crystal & symmetry & case & method & volume [Å³ per atom] \\
\hline
RbKCa$_2$As$_2$ & P4mm & - & PET-OMat-S (machine-learned potential) & 35.0 \\
AgTaTe3 & Cmcm & - & DFT-PBEsol & 24.9 \\
In$_2$Ga$_3$Sb$_3$As$_2$ & R3m & - & r2SCAN+D3(BJ)-ATM+SOC & 28.4 \\
AgBiF$_4$ & I4$_1$/amd & - & HSE12s & 15.3 \\
LiTiRhPb & F$\bar{4}$3m & - & rSCAN & 16.0 \\
MgSi$_5$ & P$\bar{6}$m2 & - & DFT-r2SCAN & 15.1 \\
Ga$_2$AsBi & I$\bar{4}$2d & - & DFT-r2SCAN & 27.0 \\
InGa$_5$Sb$_6$ & P3m1 & (10$\bar{1}$0) biaxial strain, ε = -1% & PET-OMat-S (machine-learned potential) & 30.7 \\
Sc$_4$Te$_3$ & R$\bar{3}$m & - & rVV10 & 26.5 \\
Ti2Hf3WC3 & P3m1 & - & rev-vdW-DF2 & 14.5 \\
SrAgSi$_3$ & I4mm & - & DFT-PBEsol & 19.2 \\
InGaTe$_3$ & P2$_1$/m & - & rVV10 & 34.7 \\
V2MoCr & Fm-3m & -0.75% uniaxial strain along [110] & DFT (LDA) & 12.6 \\
MgBe2Zn2S5 & R3m & - & PBEsol+D3(BJ) & 17.3 \\
VNO & P21/c & - & DFT (LDA) & 8.6 \\
Ca$_2$Mg$_4$Te$_3$S$_3$ & C2/m & - & DFT-r2SCAN & 24.4 \\